With DFT-PBEsol, we obtain for the (0001) face of hexagonal KMo3Te3 (space group P6_3/m, No. 176) (6.8-Å-thick slab) a mean nearest-neighbour (NN) spacing of 2.775 Å, a film thickness (nucleus to nucleus) of 4.787 Å and a shortest interatomic distance of 2.432 Å.